Crystal & Case & Method & Lowest optical phonon frequency at Γ (imaginary shown as negative) [cm-1] \\
\hline
β1-ZnNi & -0.8% equibiaxial strain in (001) & PET-OMAD-S (machine-learned potential) & 217.8 \\